Computed values

crystal	case	theory	remark	forward-switching intrinsic E_c, from the steepest gradient of the energy–polarization path [MV/cm]	intrinsic coercive field for backward switching, from the steepest slope of the energy path [MV/cm]
polar orthorhombic (Pca21) HfO2 with Ti on 12.5% of the cation sites	(111) film at 0% biaxial strain, one quasi-random Hf28Ti4O64 cell, uniform polarization reversal with oxygen crossing the cation planes, through Pbcm	r2SCAN+rVV10	this method missed its lab check; real films switch at far lower fields	15.4	15.8